Simulation summary

[r2SCAN meta-GGA] diffusion of O along the Cu(111)–Ti(0001) coincidence boundary, surface cell ratio 4:3, misorientation 30°, Ti strain ε1 = -0.6%, ε2 = -0.6% (remark: this method missed its lab check; an idealized interface; the defect probably lies lower away from the interface; a lower state lies just beyond the searched zone): interstitial O energy relative to the most stable O site there = 0.00 eV